r2SCAN+rVV10 run on K2ZnV2O7 in P4_2/mnm finished: density ρ = 3.07 g/cm³, energy relative to competing phases = -12 meV per atom, E_coh per atom = 5.21 eV/atom